{"formula": "Zn2Ga2Ti2O9", "sg": "C2/m", "case": "no spin", "xc": "r2SCAN+U", "volume [Å³/atom]": 10.9}
{"formula": "Ga3BN4", "sg": "P1", "case": "no spin", "xc": "r²SCAN", "volume [Å³/atom]": 10.4}
{"formula": "Sm2MnRhO6", "sg": "P-1", "xc": "r²SCAN", "volume [Å³/atom]": 11.7}
{"formula": "Pb3(BO3)2", "sg": "C2/m", "xc": "HSE", "volume [Å³/atom]": 16.1}